First-principles data

r²SCAN and HSE06 gives orthorhombic CuInO5P (Pnma, No. 62) a static dielectric constant of 8.4. r²SCAN+U and HSE06 gives CrTiF5 (C2/m) (remark: has imaginary modes) a static dielectric constant of 5.5. r²SCAN and HSE06 predicts that orthorhombic copper molybdate (Cmcm, No. 63) has a static dielectric constant of 7.1. r²SCAN predicts that cubic IrCaNaH6 (F-43m, No. 216) has a static dielectric constant of 8.2. r²SCAN predicts that tetragonal Al2TeS4 (I4/m, No. 87) has a static dielectric constant of 15.6. r²SCAN and HSE06 predicts that monoclinic AuP2O6 (C2/c, No. 15) has a static dielectric constant of 5.1. r²SCAN and r²SCAN+rVV10 predicts that tetragonal Sn2CdBeAs4 (I-42m, No. 121) has a static dielectric constant of 15.9. PBEsol+U predicts that V2WO6 (P42/mnm) has a static dielectric constant of 50.6. r²SCAN+U and HSE06 gives orthorhombic perovskite samarium orthoferrite a static dielectric constant of 23.9. r²SCAN and HSE06 gives trigonal PdYTeO6 (P-31c, No. 163) a static dielectric constant of 12.9. PBEsol gives tetragonal BaO10 (P4/mcc, No. 124) a static dielectric constant of 12.9. r²SCAN gives tetragonal TiZrBa2N4 (P4mm, No. 99) a static dielectric constant of 29.9. r²SCAN+U and HSE06 gives triclinic NbMnO3 (P-1, No. 2) a static dielectric constant of 17.0. r²SCAN and r²SCAN+rVV10 predicts that trigonal SnK2As2S6 (P-3, No. 147) has a static dielectric constant of 10.3. r²SCAN predicts that monoclinic thulium tantalate (P2/c, No. 13) has a static dielectric constant of 16.4. r²SCAN+U and HSE06 gives trigonal MoInMnF6 (P-31c, No. 163) a static dielectric constant of 10.6. r²SCAN+U and HSE06 predicts that CaNi3(P2O7)2 (P21/c) has a static dielectric constant of 7.6. r²SCAN+U and HSE06 gives rhombohedral IrCoF6 (R-3, No. 148) a static dielectric constant of 5.0. r²SCAN predicts that tetragonal NdNaO2 (I4_1/amd, No. 141) has a static dielectric constant of 18.7. r²SCAN and r²SCAN+rVV10 gives vacancy-ordered double perovskite cesium hafnium iodide a static dielectric constant of 7.3. r²SCAN predicts that γ-yttrium disilicate (P2_1/c, No. 14) has a static dielectric constant of 9.2. r²SCAN+U and HSE06 predicts that monoclinic FeCo3Se4 (Cm, No. 8) has a static dielectric constant of 9.1. r²SCAN gives orthorhombic Al2YN3 (Cmc2_1, No. 36) a static dielectric constant of 12.7. r²SCAN gives BaSn(OH)6 (P21/c) a static dielectric constant of 9.1.